Sr3PbO4 (space group Pm-3m) by DFT-PBEsol => polycrystalline shear wave velocity 2.869 km s⁻¹, Debye characteristic temperature from elastic data 370.1 K
monoclinic Mg$_3$Pb$_4$Se$_7$ (space group C2/m, no. 12) by DFT-PBEsol => polycrystalline shear wave velocity 2.047 km s⁻¹, Debye characteristic temperature from elastic data 231.6 K
Zn3Si2GeP6 (space group C2) by DFT-HSE06 => polycrystalline shear wave velocity 3.918 km s⁻¹, Debye characteristic temperature from elastic data 481.7 K
Zn5Cd3S2Se4Te2 (space group Cm) by MACE-MPA-0 (machine-learned potential) => polycrystalline shear wave velocity 1.922 km s⁻¹, Debye characteristic temperature from elastic data 214.7 K
monoclinic SnNi$_2$Se$_2$S (space group C2/m, no. 12) by SevenNet-l3i5 (machine-learned potential) => polycrystalline shear wave velocity 1.595 km s⁻¹, Debye characteristic temperature from elastic data 198.1 K
In3AlP2Sb2 (space group Cmm2) by MACE-MPA-0 (machine-learned potential) => polycrystalline shear wave velocity 2.162 km s⁻¹, Debye characteristic temperature from elastic data 233.7 K
tetragonal Nb$_4$Ir$_4$Ga$_2$BiSb (space group I$\bar{4}$, no. 82) by MACE-MPA-0+D3(BJ) (machine-learned potential) => polycrystalline shear wave velocity 2.346 km s⁻¹, Debye characteristic temperature from elastic data 292.6 K
Ba4Zn2PNAs2 (space group Pm) by PET-OMAD-S (machine-learned potential) => polycrystalline shear wave velocity 1.778 km s⁻¹, Debye characteristic temperature from elastic data 194.8 K